Calculated properties

Formula & Space group & Case & Functional & Remark & Result \\
\hline
cubic ZrIn$_{6}$ & Fm$\bar{3}$m, cubic & - & HSE06 & - & N(E) within ~0.2 eV of E$_{F}$ 0.437 states/eV per atom \\
orthorhombic BaNiSnSb & Cmcm, orthorhombic & - & LDA & - & N(E) within ~0.2 eV of E$_{F}$ 0.496 states/eV per atom \\
monoclinic Sn$_{2}$TiSe$_{6}$ & C2/m, monoclinic & - & rVV10 & - & N(E) within ~0.2 eV of E$_{F}$ 0.365 states/eV per atom; Hill-averaged shear modulus G$_{H}$ 15.62 GPa; modulus of elasticity (Hill average) 41.01 GPa; VRH Poisson's ratio 0.313 \\
hexagonal ScTi$_{2}$B$_{6}$ & P6/mmm, hexagonal & - & r²SCAN-L & - & N(E) within ~0.2 eV of E$_{F}$ 0.194 states/eV per atom \\
L12 titanium trialuminide & Pm$\bar{3}$m, cubic & uniaxial [110] strain of +0.5% & LDA & - & N(E) within ~0.2 eV of E$_{F}$ 0.580 states/eV per atom; mean Fermi speed 5.235 10⁵ m/s; strain energy 0.241 meV per atom; uniaxial normal stress (compression negative) 1.012 GPa \\
TaAu & Cmme & - & HSE06 & - & N(E) within ~0.2 eV of E$_{F}$ 0.568 states/eV per atom; mean Fermi speed 5.626 10⁵ m/s; Hill-averaged shear modulus G$_{H}$ 37.89 GPa; modulus of elasticity (Hill average) 106.3 GPa; VRH Poisson's ratio 0.403; polycrystalline P-wave velocity 3.618 km/s \\
cubic MgLa$_{3}$O & Pm$\bar{3}$m, cubic & - & PBEsol & doubtful & N(E) within ~0.2 eV of E$_{F}$ 0.692 states/eV per atom \\
hexagonal Pd$_{3}$Al & P6$_{3}$/mmc, hexagonal & - & MS0 & - & N(E) within ~0.2 eV of E$_{F}$ 0.863 states/eV per atom \\
orthorhombic SrYAl$_{2}$ & Amm2, orthorhombic & - & WC & - & N(E) within ~0.2 eV of E$_{F}$ 0.642 states/eV per atom; mean Fermi speed 3.254 10⁵ m/s \\
orthorhombic Nb$_{4}$Pd & Fmmm, orthorhombic & - & PBEsol & - & N(E) within ~0.2 eV of E$_{F}$ 1.001 states/eV per atom \\
rhombohedral Ag$_{2}$InSnSb$_{2}$ & R3m, rhombohedral & - & PBEsol & - & N(E) within ~0.2 eV of E$_{F}$ 0.429 states/eV per atom; Hill-averaged shear modulus G$_{H}$ 7.73 GPa; modulus of elasticity (Hill average) 22.31 GPa; C$_{11}$ 80.40 GPa; C$_{12}$ 62.12 GPa; C$_{13}$ 62.89 GPa \\
tetragonal RuCuGa$_{2}$ & P4/mmm, tetragonal & using the RuIrGa$_{2}$ cell parameters & MS1 & - & N(E) within ~0.2 eV of E$_{F}$ 0.432 states/eV per atom \\
monoclinic AlB$_{3}$N$_{3}$As & Cm, monoclinic & - & vdW-DF2 & - & N(E) within ~0.2 eV of E$_{F}$ 0.081 states/eV per atom \\
trigonal CV$_{2}$ & P$\bar{3}$m1, trigonal & uniaxial [11$\bar{2}$0] strain of +1.2% & LDA & doubtful: the cells may differ in a second way, such as a distortion that only some of them made, so their differences needn't come from the stated change & N(E) within ~0.2 eV of E$_{F}$ 0.494 states/eV per atom; mean Fermi speed 3.642 10⁵ m/s; strain energy -6.876 meV per atom; uniaxial normal stress (compression negative) -1.887 GPa \\
TiPd & P21/m & - & PBEsol & - & N(E) within ~0.2 eV of E$_{F}$ 1.062 states/eV per atom; mean Fermi speed 2.990 10⁵ m/s \\
orthorhombic ordered SrNiSi$_{2.5}$Ge$_{0.5}$ & Amm2, orthorhombic & P = 6 GPa & optB88-vdW & - & N(E) within ~0.2 eV of E$_{F}$ 0.305 states/eV per atom \\